DFT results

The complex formed by an Y substitutional on Al and the O vacancy (YAl–VO) in alpha-Al2O3 [R-3c, rhombohedral] (net magnetization 0 μB (q = 0), 1 μB (q = -1)) was studied in DD-r²SCAN, where its (−1/0) CTL above the VBM equals 7.99 eV and its (−1/0) CTL below the CBM equals 2.16 eV.